Calculated properties

crystal	symmetry	case	method	remark	surface energy [J/m2]
(010)-oriented CoIr surface	Pnma	thickness t = 8.4 Å	HISS	doubtful: it includes the strain energy of another functional's geometry	1.32
(112̄0)-oriented Pb₃S₃SeSn surface	R3m	thickness t = 10.4 Å	PET-OMAD-S (machine-learned potential)	doubtful: the cell's symmetry or starting geometry may have kept it from a lower structure	0.47
(101)-oriented Pd₄RhTi₅ surface	P4/mmm	thickness t = 8.4 Å	PET-OMat-S (machine-learned potential)	-	1.88
(101)-oriented In₄PdZn surface	P4/mmm	thickness t = 14.8 Å	PET-OMat-S (machine-learned potential)	-	0.47
(110)-oriented AlBiPt₂Zr₂ surface	I4̄2d	thickness t = 4.5 Å	PET-OMat-S+D3(BJ) (machine-learned potential)	-	1.82
Ca2Mg4Zn	R-3m	(0001) surface, 7.4 Å film	HSE	doubtful: it includes the strain energy of another functional's geometry	0.66
(010)-oriented AuS₂ScSeSn surface	Cmcm	thickness t = 21.0 Å	PET-MAD-S 1.6 (machine-learned potential)	-	0.24
Ir2Pt	I4/mmm	(100) surface, 9.6 Å film	HSEsol+SOC	doubtful: it includes the strain energy of another functional's geometry	3.06
(110)-oriented Au₂Nb₃ surface	I4/mmm	thickness t = 9.5 Å	PET-OMAD-S (machine-learned potential)	-	1.84
(100)-oriented CoPt₂ surface	I4/mmm	thickness t = 6.7 Å	r2SCAN+rVV10	doubtful: it includes the strain energy of another functional's geometry	2.52
(001)-oriented PPdTi surface	Pnma	thickness t = 14.6 Å	HSE12s	doubtful: it includes the strain energy of another functional's geometry	1.78
(112̄0)-oriented CuSbSn surface	P3m1	thickness t = 10.1 Å	DFT-LDA	doubtful: it includes the strain energy of another functional's geometry	0.84